Rb2TiW3O12 (C2) was studied in r2SCAN, where its average net Bader charge per Rb atom equals 0.92 e, its average net Bader charge per Ti atom equals 2.40 e, its average net Bader charge per W atom equals 3.13 e and its average net Bader charge per O atom equals -1.14 e.
Within r2SCAN, Mg4Rh7As6 (Im-3m) is found to have an average net Bader charge per Mg atom of 1.65 e, an average net Bader charge per Rh atom of -0.58 e and an average net Bader charge per As atom of -0.43 e.
calcium yttrium gallium germanide (CaYGaGe) (Amm2) was studied in r2SCAN, where its average net Bader charge per Ca atom equals 1.33 e, its average net Bader charge per Y atom equals 1.56 e, its average net Bader charge per Ga atom equals -1.20 e and its average net Bader charge per Ge atom equals -1.70 e.
LuPoBr (Pmmn) was studied in r²SCAN+rVV10, where its average net Bader charge per Lu atom equals 1.84 e, its average net Bader charge per Po atom equals -1.13 e and its average net Bader charge per Br atom equals -0.72 e.
intermetallic TiBe$_3$ (R-3m) was studied in r2SCAN, where its average net Bader charge per Ti atom equals 1.14 e and its average net Bader charge per Be atom equals -0.38 e.
tantalum niobium boride (TaNb$_4$B$_6$) (Cmmm) was studied in r2SCAN, where its average net Bader charge per Ta atom equals 1.56 e, its average net Bader charge per Nb atom equals 1.08 e and its average net Bader charge per B atom equals -0.98 e.
Within r2SCAN, intermetallic Fe$_5$Ni$_4$ (I4/mmm) is found to have an average net Bader charge per Fe atom of 0.26 e and an average net Bader charge per Ni atom of -0.32 e.
rock-salt strontium monosulfide was studied in r²SCAN+rVV10, where its average net Bader charge per Sr atom equals 1.52 e and its average net Bader charge per S atom equals -1.52 e.
K$_2$GaB$_5$O$_{10}$·4H$_2$O (C222$_1$) was studied in r2SCAN, where its average net Bader charge per K atom equals 0.90 e, its average net Bader charge per Ga atom equals 2.01 e, its average net Bader charge per H atom equals 0.60 e, its average net Bader charge per B atom equals 2.42 e and its average net Bader charge per O atom equals -1.48 e.
Co2Ti3W(PO4)6 (R3) was studied in r²SCAN+U, where its average net Bader charge per Co atom equals 1.47 e, its average net Bader charge per Ti atom equals 2.39 e, its average net Bader charge per W atom equals 2.23 e, its average net Bader charge per P atom equals 3.91 e and its average net Bader charge per O atom equals -1.49 e.
Within r2SCAN, barium platinum copper arsenide (Ba$_2$Pt$_4$CuAs$_3$) (P-4m2) is found to have an average net Bader charge per Ba atom of 1.31 e, an average net Bader charge per Pt atom of -0.66 e, an average net Bader charge per Cu atom of 0.20 e and an average net Bader charge per As atom of -0.06 e.
Within r2SCAN, Fe2Pd8Pt (Immm) is found to have an average net Bader charge per Fe atom of 0.85 e, an average net Bader charge per Pd atom of -0.18 e and an average net Bader charge per Pt atom of -0.27 e.